Simulation summary

[r²SCAN+rVV10] H/Ge(111) at a coverage of one H on every top-layer Ge atom, etch step (*Ge)SiI3 + HCl(g) → *GeH + SiI3Cl(g) (HCl breaking the last Si-Ge back bond), 1.25 nm² cell: product Ge-H bond length (new bond) = 1.54 Å